When ZrO$_2$:(Gd,Nb) in the polar Pca2₁ phase, on 3.12% and 3.12% of cation sites respectively (stress-free, single Zr$_{30}$GdNbO$_{64}$ special quasirandom structure, collective polarization reversal through the Pbcm intermediate with oxygen crossing the cation planes) is calculated with LDA (remark: the same calculation in r2SCAN+rVV10 missed its lab check; real films switch at far lower fields), the theoretical intrinsic coercivity from the steepest slope of the polarization-reversal path, forward is 14.4 MV/cm and the theoretical intrinsic coercivity from the steepest slope of the polarization-reversal path, backward is 14.8 MV/cm.
We ran HSE06 on r2SCAN+rVV10 geometries on a 5-layer stack of WS2 in AbA CaC AbA BcB CbC stacking (atomic planes listed from the bottom, A/B/C for anions and a/b/c for cations) (remark: not checked against measurements) and found that its computed E$_g$ is 1.66 eV.
We ran RPBE//r2SCAN+rVV10 on the etch step (*O)2SiF(OH) + HF(g) + H2O(g) → (*O)SiF2(OH) + *OH + H2O(g) (HF breaking the Si-O back bond, with H2O as the proton's relay) on amorphous SiO2 with 4.1 OH per nm² (at a site where one Si atom starts bonded to F at 1.59, O at 1.59, O at 1.61, O at 1.63 Å, 1.45 nm² cell) (remark: r2SCAN+rVV10 missed its lab check on barriers; a better way to the gas may need less; one patch of a glass that a learned potential made; one site of one small amorphous model; the reference surface relaxed to a lower form; the surface is metastable, as it has a lower form) and found that its highest overall barrier between any state and a later state, with the desorption step counted is 0.64 eV.
When the reaction HfCp(NMe2)3 → C11H22HfN3* + H* (by C-H scission; HfCp(NMe2)3 = (cyclopentadienyl)tris(dimethylamido)hafnium) at a full inhibitor layer of HCOOH (bound by HCOOH → CHO2* + ½ H2; 7.6 per nm²), less one molecule per cell, on clean ruthenium (0001) surface (1.57 nm² supercell, gas pressure 10 Pa) is calculated with transition-state theory on r2SCAN+rVV10 (remark: not checked against measurements; an unconfirmed saddle; the inhibitors move aside, over an unknown barrier; with estimated vibrations), the k$_B$ T² d ln k/dT for the reaction from the adsorbed state at 250 °C is 0.78 eV, the log10 of the forward prefactor in s⁻¹ at 250 °C, with the adsorbed state as the initial state is 8.4, the log k (base 10, k in s⁻¹) for the surface reaction from the adsorbed state at 250 °C is 0.9 and the log10 of the reactive sticking coefficient at 250 °C is -8.9.